Calculated properties

* CdAl₇ in P4/mmm, no. 123: r2SCAN incompressibility 83 GPa
* CaCu₅ in P6/mmm, no. 191: CHGNet 0.3.0 (machine-learned potential) incompressibility 86 GPa